Computed values

Within ωB97X-D3(BJ), the transition state of the gas-phase oxygen transfer Ru(CH3)Cp(CO) + N2O → RuO(CH3)Cp(CO) + N2 (reaction path with spin multiplicity 3, step 1 of 2) is found to have a distance between the N and O atoms whose bond is broken in the reaction of 1.28 angstrom, a N–O Mayer BO (bond cleaved in the reaction) of 1.23, a r_Ru–O (bond formed during the reaction) of 2.41 angstrom and a bond order (Mayer) of the Ru–O bond formed on going from reactants to products of 0.33.
The magnesium-titanium pair (Mg_Hf–Ti_Hf) in ordered Hf0.5Zr0.5O2 in Pc, #7 (chemically ordered alloy, most stable configuration at every charge state) was studied in r2SCAN meta-GGA (remark: the pair may not be bound; its two charges lie on unlike sites or axes; not checked against measurements), where its (-2/-3) level relative to the valence band maximum equals 3.68 eV, its pressure coefficient of the (-2/-3) transition level relative to the valence band maximum equals 24 meV/GPa and its pressure dependence of the (-2/-3) level depth below E_C, d(E_C − E_T)/dP equals -11 meV/GPa.
An O atom (bonded to 1 In and 2 Ga; 2.68 Å from the defect) at an O vacancy holding one H (charge -1; as H on metal; the missing O was bonded to 3 In and 1 Zn; nearest metals In at 1.8 Å, In at 2.1 Å, Zn at 2.2 Å, In at 2.3 Å and Ga at 3.2 Å) in In-Ga-Zn oxide (amorphous, 2:1:1 metal atomic ratio) was studied in LAK on r2SCAN geometries (remark: such values missed their lab check; a learned potential made the glass; it may ionize in a larger cell; metals trap two of the electrons, and in HSE06 such forms are almost never as stable as charge +1), where its ¹⁷O quadrupolar coupling constant C_Q equals 5.22 MHz.
The hafnium-strontium pair (Hf_Al–Sr_La) in rhombohedral AlLaO3 (defect charge of 0) was studied in r2SCAN meta-GGA (remark: such values missed their lab check), where its initial-state O 1s core-level shift ΔE_B with respect to the perfect crystal for the atom at 1.6 Å from the defect centre equals 0.25 eV, its initial-state O 1s core-level shift ΔE_B with respect to the perfect crystal for the atom at 1.8 Å from the defect centre equals 0.33 eV, its initial-state O 1s core-level shift ΔE_B with respect to the perfect crystal for the atom at 1.9 Å from the defect centre equals 0.38 eV, its initial-state O 1s core-level shift ΔE_B with respect to the perfect crystal for the atom at 3.0 Å from the defect centre equals -0.19 eV, its mean initial-state O 1s binding energy shift of 2 atoms at 3.1 Å from the defect centre, relative to the pristine crystal equals -0.11 eV and its initial-state O 1s core-level shift ΔE_B with respect to the perfect crystal for the atom at 3.2 Å from the defect centre equals 0.36 eV.
Within rev-vdW-DF2//r2SCAN+rVV10, the reaction Zn(CH3)* + F* + Al(CH3)3(g) → Zn(CH3)2* + AlF(CH3)2(g) at a top Zn atom (originally bonded to 5 F) on (101) surface of ZnF2 (1.32 nm² surface cell) (remark: not checked against measurements; a state may be metastable) is found to have an energy of reaction for ligand uptake of -0.13 eV.
layered hexagonal (held flat) AlN with Zn on 16.7% of the cation sites and Hf on 16.7% of the cation sites (clamped to the wurtzite phase's (0001) plane at +2% biaxial strain, one quasi-random Al32Zn8Hf8N48 cell) was studied in r2SCAN meta-GGA (remark: not checked against measurements), where its relative energy (wurtzite film = 0) equals 206.4 meV per formula unit.
Within r2SCAN meta-GGA, the recoil ejection of Cl from the surface of Si0.5Ge0.5(100)-(2×1):H, one H per dimer atom, with an Cl areal density of 4.9 nm⁻² replacing H (outward normal impulse on an outermost chlorine atom bound to 1 surface germanium atom, 1.22 nm² simulation cell at 0 K) is found to have a Cl–Ge distance (bond to the surface, before recoil) of 2.17 angstrom and a Bader partial charge on the recoil chlorine atom before it is kicked of -0.52 e.
Within LAK on r2SCAN geometries, BP (space group F-43m) doped with 6.7×10²⁰ cm⁻³ Ge occupying 1.56% of the P sublattice (periodically doped with neutral impurities, r2SCAN cell parameters from before doping, excluding SOC) (remark: not checked against measurements) is found to have a dopant-induced energy shift of the lowest-lying state split from the valence-band edge of -0.647 eV, a spectral weight carried by the lowest component of the split valence band maximum of 10 %, an E_v(doped) − E_v(undoped) for the second-lowest sublevel of the split edge of 0.144 eV and a spectral weight of the second-lowest sublevel of the split valence band edge of 89 %.